DFT results

AuInP2 (C2/m); r2SCAN; interband contribution to ε_2 at 0.5 eV: 20; interband contribution to ε_2 at 0.75 eV: 20; interband contribution to ε_2 at 1 eV: 16; interband contribution to ε_2 at 1.25 eV: 16; interband contribution to ε_2 at 1.5 eV: 20; interband contribution to ε_2 at 2 eV: 20
orthorhombic SrIr6In6 (No. 71); r2SCAN; interband contribution to ε_2 at 3 eV: 8.7; interband contribution to ε_2 at 5 eV: 8.2
Ti6O2N (Pnnm); r2SCAN; interband contribution to ε_2 at 3 eV: 15; interband contribution to ε_2 at 5 eV: 6.8
tetragonal RuRhAl2 (No. 123); r2SCAN; interband contribution to ε_2 at 3 eV: 10; interband contribution to ε_2 at 5 eV: 5.1
cubic Ta2Rh6B (No. 225); r2SCAN; interband contribution to ε_2 at 3 eV: 41; interband contribution to ε_2 at 5 eV: 9.2
SrSn2Te4 (Cmcm); r2SCAN+rVV10; interband contribution to ε_2 at 3 eV: 18; interband contribution to ε_2 at 5 eV: 6.6
trigonal Pd2AuSn2 (No. 164); r2SCAN; interband contribution to ε_2 at 0.5 eV: 28; interband contribution to ε_2 at 0.75 eV: 27; interband contribution to ε_2 at 1 eV: 45; interband contribution to ε_2 at 1.25 eV: 63; interband contribution to ε_2 at 1.5 eV: 32; interband contribution to ε_2 at 2 eV: 19
tetragonal Sr2NiIn2Sn4 (No. 139); r2SCAN; interband contribution to ε_2 at 0.5 eV: 87; interband contribution to ε_2 at 0.75 eV: 40; interband contribution to ε_2 at 1 eV: 32; interband contribution to ε_2 at 1.25 eV: 38; interband contribution to ε_2 at 1.5 eV: 32; interband contribution to ε_2 at 2 eV: 21